{"compound": "oxygen interstitial near the heterointerface of an amorphous HfO2 film on amorphous In3GaZn2O8", "system": "5.4 Å inside a-In3GaZn2O8 from interface 2, coordinated by 2 O (q = +2) or by 2 In and 1 Zn (q = -2)", "method": "HSE", "remark": "one site in one model; the glass itself may hold the carrier; its depth differs with its charge; this method missed its lab check", "(+2/0) charge transition level above the VBM of amorphous In3GaZn2O8 [eV]": 0.80, "E_C − E_t (+2/0, a-In3GaZn2O8) [eV]": 1.47, "(+2/0) charge transition level above the VBM of amorphous HfO2 [eV]": 0.98, "E_C − E_t (+2/0, a-HfO2) [eV]": 4.58}